binary-encounter-Bethe (BEB) theory on G0W0 levels//ωB97X-D3(BJ) gives gaseous YOF (name: fluorooxoyttrium) (remark: not checked against measurements) a peak value of the total electron ionisation cross-section Q_ion of 8.53 Å² and an electron ionization (EI) cross-section peak energy of 85 eV.
binary-encounter-Bethe (BEB) theory on Hartree-Fock orbitals with an ωB97M-V threshold predicts that gaseous Ga(C5Me5)Me (name: methyl(pentamethylcyclopentadienyl)gallium) (remark: this method missed its lab check) has a peak value of the total electron ionisation cross-section Q_ion of 30.3 Å².